HSE06 gives a-HfO$_2$/a-In$_2$O$_3$ interface with a nearby indium vacancy (3.0 Å into the a-In$_2$O$_3$ from interface 1) (remark: one site in one model; a metastable level; includes a wider rearrangement of the stack; a broken-symmetry spin state; this method missed its lab check) a transition level above valence band of amorphous In2O3 (+3/+2) of 1.01 eV.